First-principles data

InGa4AlP6 [Cm] was studied in DFT-PBEsol, where its volume per atom equals 21.0 Å^3/atom.
NaY2Zn8In [Pmm2] was studied in vdW-DF-C09, where its volume per atom equals 18.0 Å^3/atom.